Calculations on a cubic Ni(111)/orthorhombic YGe(010) stack, coincidence cell 2 with r2SCAN+rVV10 yield a work of separation of 3.41 J/m², a shortest distance across of 2.31 Å and a contact potential of 0.605 eV.
With r2SCAN+rVV10 with HSE06 band edges, we obtain for a cubic Co(100) contact on cubic CaO(100) (remark: this method failed a lab check: a barrier's change between two metals on one substrate) an electron barrier of 2.17 eV and a hole barrier of 3.14 eV.
Calculations on hexagonal MoSe₂(0001) grown on trigonal Ba₅Nb₄O₁₅(0001) with r2SCAN+rVV10 with HSE06 band edges yield a valence offset (film less substrate) of 0.866 eV and a conduction offset (film less substrate) of -1.83 eV.
Calculations on a W(100) (Pm3̄n)/cubic SnTe(100) stack with r2SCAN+rVV10 (remark: this method failed a lab check: work of separation) yield a work of separation of 2.53 J/m².
Calculations on CGa₂V₄ [Fd3̄m, no. 227] with r2SCAN+rVV10 yield a work of adhesion to Ru(0001) by r2SCAN+rVV10 of 5.07 J/m².
Calculations on In₂N₄SnZn [Pmn2₁, no. 31] with an estimate of the branch point (r2SCAN) yield a height of the branch point above the valence-band top of 1.32 eV.
With r2SCAN+rVV10 with HSE06 band edges, we obtain for a cubic CuS₂(110) contact on cubic Na₂Te(110) (remark: this method failed a lab check: a barrier's change between two metals on one substrate) an electron barrier of 1.45 eV and a hole barrier of 1.27 eV.
With HSE06 + SOC, we obtain for the junction between CdTe₀.₈₇₅Se₀.₁₂₅ and Cd₀.₃₇₅Zn₀.₆₂₅Te, pseudomorphic on MgTe(110) an electron barrier from the first layer into the second of 0.230 eV, a hole barrier from the first layer into the second of -0.121 eV, a computed first layer's gap of 1.17 eV and a computed second layer's gap of 1.28 eV.
Calculations on a hexagonal Ti(0001)/trigonal Ba₅Nb₄O₁₅(0001) stack with r2SCAN+rVV10 (remark: this method failed a lab check: work of separation) yield a work of separation of 2.24 J/m².
With r2SCAN+rVV10, we obtain for Fm-3m Cu(100) on R-3m Sr3V2O8(01-15) (remark: this method failed a lab check: work of separation) a work of separation of 0.964 J/m².
With HSE06 + SOC, we obtain for the junction between GaP0.5As0.5 and Zn0.75Mg0.25S0.625Se0.375, pseudomorphic on GaP0.5As0.5(110) a hole barrier from the first layer into the second of 1.29 eV, a computed first layer's gap of 2.01 eV and a computed second layer's gap of 3.05 eV.
Calculations on a cubic TaC(100)/rhombohedral Al₂O₃(011̄2) stack with r2SCAN+rVV10 (remark: this method failed a lab check: work of separation) yield a work of separation of 0.960 J/m².
With r2SCAN+rVV10, we obtain for a cubic CaS(100)/tetragonal CaHI(001) stack a work of separation of 0.351 J/m², a shortest distance across of 3.34 Å and an interface dipole of 0.331 eV.
Calculations on a tetragonal ZrH₂(101)/rhombohedral InF₃(0001) stack, coincidence cell 2 with r2SCAN+rVV10 (remark: this method failed a lab check: work of separation) yield a work of separation of 1.24 J/m².
Calculations on P63/mmc MoS2(0001) on C2/m AlNbO4(001) with r2SCAN+rVV10 with HSE06 band edges yield a valence offset (film less substrate) of 2.56 eV and a conduction offset (film less substrate) of -1.11 eV.
With r2SCAN+rVV10, we obtain for Fm-3m SrO(100) on R-3c CaCO3(10-14) a work of separation of 0.583 J/m², a shortest distance across of 2.34 Å and an interface dipole of -1.14 eV.
With r2SCAN+rVV10 with HSE06 band edges, we obtain for a Bi(0001) contact to monolayer MoSe₂ (remark: this method failed a lab check: a barrier's change between two contacts, against spectra) an electron barrier of 0.272 eV and a hole barrier of 1.53 eV.
Calculations on a cubic CaF₂(111)/cubic HgF₂(111) stack with r2SCAN+rVV10 yield a work of separation of 1.17 J/m², a shortest distance across of 2.32 Å and an interface dipole of -0.204 eV.
With r2SCAN+rVV10, we obtain for a cubic TmTl(100)/cubic LiI(100) stack a shortest distance across of 3.07 Å and an interface dipole of 1.38 eV.
Calculations on HfN₂Pa₂Si (101̄2) [P6₃/mmc, no. 194] with r²SCAN yield a surface energy of 1.55 J/m².
With r2SCAN+rVV10 with HSE06 band edges, we obtain for P21/m V2O5(001) on Pnma MoO3(100) a valence offset (film less substrate) of -0.292 eV and a conduction offset (film less substrate) of -0.662 eV.
With r²SCAN, we obtain for an Al/InGaAs₂(001) Schottky junction an interface energy of 0.596 J/m².
Calculations on a rhombohedral Bi₃Se₄(0001)/tetragonal PbF₄(001) stack with r2SCAN+rVV10 yield a shortest distance across of 2.02 Å and an interface dipole of -3.50 eV.
Calculations on PZr₃ (120) [P4₂/n, no. 86] with r²SCAN yield a work function of 3.50 eV.
Calculations on the Mo(110)/rock salt-type TiC(001) interface with r2SCAN+rVV10 yield a work of separation of 3.89 J/m², a work of adhesion (at most twice the metal's surface energy) of 3.89 J/m², a contact angle of 81.2 degrees and a spacing of 1.54 Å.
With r²SCAN, we obtain for ErSi [Cmcm, no. 63] a bulk modulus of 99 GPa.
Calculations on a cubic ZnS(100)/orthorhombic ZnGeN₂(010) stack with r2SCAN+rVV10 yield a work of separation of 1.71 J/m², a shortest distance across of 1.89 Å and an interface dipole of -0.847 eV.
With r2SCAN+rVV10 with HSE06 band edges, we obtain for a cubic TiC(100) contact on tetragonal SnO₂(100) (remark: this method failed a lab check: a barrier's change between two metals on one substrate) an electron barrier of -0.0381 eV and a hole barrier of 2.89 eV.
Calculations on cubic Ge(111) grown on trigonal La₂O₃(0001) with r2SCAN+rVV10 with HSE06 band edges yield a valence offset (film less substrate) of 1.73 eV and a conduction offset (film less substrate) of -2.87 eV.
Calculations on Ba₃BrN₂Th [R3m, no. 160] with r2SCAN+rVV10 yield a density of 6.23 g/cm³, an energy above competing phases of 213 meV/atom, a cohesive energy of 4.63 eV/atom and a states at Fermi level of 0.13 per eV per atom.
Calculations on P63/mmc Ti2AlN(0001) on F-43m SiGe(110) with r2SCAN+rVV10 with HSE06 band edges (remark: this method failed a lab check: a barrier's change between two metals on one substrate) yield an electron barrier of 0.647 eV and a hole barrier of 0.361 eV.
With r²SCAN, we obtain for Ca4SbTe3 [Pm-3m] a density of 4.25 g/cm³, an energy above competing phases of 106 meV/atom, a cohesive energy of 3.82 eV/atom and a states at Fermi level of 0.55 per eV per atom.